According to hybrid DFT (HSE06), $\mathrm{Rh_{i}}$ in β-trisilicon tetranitride [P6$_3$/m] (net spin moment: 1 μB for charge -2, 0 μB for charge -3) (remark: one charge is never the lowest (negative U); the same atoms are lower as another defect; such values missed their lab check) has an emission FWHM at 0 K for hole capture in charge state -3 of 0.55 eV. At the B3LYP-D4/C-PCM with no outer waters level, aqueous [CrCl4(OH)(H2O)]²⁻ (octahedral, quartet) shows a shortest bond distance d(Cr–Cl) of 2.358 Å, a maximum Cr–Cl bond length of 2.461 Å, a bond distance between chromium and the hydroxyl oxygen of 1.920 Å and a chromium–water bond length of 2.144 Å. At the PBE0-D3(BJ)//ωB97X-D3(BJ) level, gaseous CH (name: methylidyne) shows an IE_ad of 10.99 eV. According to transition-state theory on r2SCAN+rVV10, the reaction Si-C + H2O → Si-OH + H-C of one molecule with one Si-C bond in a-SiCN:H (21 at.% H, Si$_{46}$N$_{32}$C$_{26}$H$_{28}$) (scissile bond of 1.92 Å chosen to give a low-energy transition structure, attacked Si center bearing 2 N and 2 C, departing C bearing 1 H and 3 Si, angled 84°, 111° and 113° from that bond) (remark: not checked against measurements; the glass is a bond-switching model; other bonds change too; this glass's gap and easiest reactions may be those of defects; the highest of 2 saddles; rough, as the saddle's unstable mode wasn't resolved; a higher saddle may lie on the way; no tunnelling or back reaction) has a log₁₀ of the elementary-step rate constant in s⁻¹ once the molecule has reached the bond, at 400 °C of 9.4 and a log₁₀ of the elementary-step rate constant in s⁻¹ once the molecule has reached the bond, at 900 °C of 10.9. At the r2SCAN+rVV10 level, Ruddlesden-Popper Ba4Hf3O10 (stress-free, space group I4/mmm, the ideal Ruddlesden-Popper cell's axes a ≤ b) (remark: not checked against measurements) shows an average bond angle at the anions bridging octahedra of 179.3 degrees. At the r2SCAN-D4//ωB97X-D3(BJ) level, the gas-phase ion-pair formation e⁻ + ZrF3(NMe2) → ZrF3⁺ + NMe2⁻ + e⁻ (remark: not checked against measurements) shows a thermochemical threshold E$_{th}$(0 K) of 11.13 eV. At the optB88-vdW//rev-vdW-DF2 level, CH$_2$CH* → CH$_2$* + CH* on W(110) (remark: the same calculation in rev-vdW-DF2 missed its lab check) shows an activation energy from the adsorbed reactant of 0.84 eV. At the LC-ωPBE-D3(BJ)/SMD//B3LYP-D4 with no outer waters and a literature proton hydration energy level, the aqueous half-reaction [VO2Cl2]⁻ + H2O + e⁻ ⇌ [VOCl2(OH)2]²⁻ (remark: the same calculation in ωB97M-V/SMD missed its lab check; the method's mean absolute error on like measurements is 0.44 V) shows a standard electrode potential relative to the standard hydrogen electrode (SHE) of 0.14 V. According to DFT-PBEsol, $\mathrm{Cd_{Ni}}$ in CaF2-type nickel disilicide (remark: not checked against measurements) has a V$_{rel}$ of 21.0 Å³, a rate of change of formation energy with (001) in-plane biaxial tensile strain of -121 meV/% and a strain derivative of the defect formation energy under uniaxial tension along [100] of -35 meV/%. According to harmonic transition-state theory on rev-vdW-DF2, the reaction Ru(tmm)(CO)3* → Ru(CO)3* + tmm* on Ru(0001) precovered with 7.5 H per nm² (1.59 nm² cell, tmm: trimethylenemethane) (remark: this method missed its lab check on clean surfaces' barriers; an adsorbed state may be short-lived; DFT didn't follow the whole path; may be too fast, as any rise to the separated fragments isn't counted) has a log10 k$_{fwd}$ (s⁻¹) at 200 °C of 8.4, a log10 k$_{fwd}$ (s⁻¹) at 300 °C of 9.1 and a log10 k$_{fwd}$ (s⁻¹) at 400 °C of 9.6. According to HSE06 on r2SCAN geometries, an In atom (with a share of the trapped electrons; neighbours O at 2.14, 2.20, 2.23 and 2.23 Å; nearest metal Zn at 2.58 Å; 1.97 Å from the defect) at an O vacancy holding one H (charge -1; as H on metal; the missing O was bonded to 1 In, 1 Ga and 1 Zn; nearest metals Zn at 1.6 Å, In at 2.0 Å, Ga at 2.5 Å, Zn at 3.1 Å and Zn at 3.5 Å) in melt-quenched amorphous InGaZnO$_4$ (quench rate 270 K/ps) (remark: such values missed their lab check, which had only other elements; a learned potential made the glass; it may ionize in a larger cell; metals trap two of the electrons, and in HSE06 such forms are almost never as stable as charge +1; includes a lasting rearrangement of the glass) has an indium-115 quadrupolar coupling C_Q of 387 MHz and an EFG tensor asymmetry of 0.62. At the scalar-relativistic r2SCAN level, the He + Si system (two neutral atoms in free space) (lowest electronic state found, relative to the separated-atom limit) (remark: not checked against measurements) shows a pair interaction energy at an interatomic distance of 2 Å of 0.242 eV, a pair interaction energy at an interatomic distance of 2.2 Å of 0.127 eV, a pair interaction energy at an interatomic distance of 2.4 Å of 0.064 eV and a pair interaction energy at an interatomic distance of 2.6 Å of 0.030 eV. According to ωB97M-V//r2SCAN+rVV10, Cl$_2$ on a Si(100)-(2×1) slab whose dimer atoms each carry one H (molecular adsorption, coverage 0.85 nm⁻²) (remark: not checked against measurements; at best metastable, as a reacted form is lower in r2SCAN+rVV10) has an E$_{ad}$ (negative values indicate attraction to the surface) of -0.18 eV. At the RPBE//r2SCAN+rVV10 level, the reaction La* + WF6(g) → [1 W in La's place, with 3 F adsorbed]* + LaF3(g) at a top La atom (originally bonded to 6 O) on bare h-La$_2$O$_3$(0001) slab (A = 1.20 nm² per surface cell) (remark: not checked against measurements) shows a reaction energy of the conversion of -3.71 eV. At the optB88-vdW//rev-vdW-DF2 level, the SiCl$_2$I$_2$_ads → SiClI$_2$_ads + Cl_ads step on the Ru/Si-terminated surface of CsCl-type RuSi(110) (remark: not checked against measurements) shows a ΔE of reaction with adsorbates at infinite separation of -1.17 eV. At the DFT-PBEsol level, Gd–Sc co-doped polar o-phase ZrO$_2$ (Pca2_1) with Gd on 6.25% and Sc on 6.25% of cation sites, compensated by vacancies on 3.12% of O sites (σ = 0, Zr$_{28}$Gd$_2$Sc$_2$O$_{62}$ SQS (one configuration), homogeneous P reversal through Pbcm, O anions traversing the metal planes) (remark: the same calculation in r2SCAN+rVV10 missed its lab check; a more distorted form of the stress-free polar phase is lower; real films switch at far lower fields) shows a forward intrinsic coercive field (maximum-slope estimate from the switching path) of 16.9 MV/cm and an intrinsic E$_c$ from the steepest slope of the path (backward) of 16.9 MV/cm.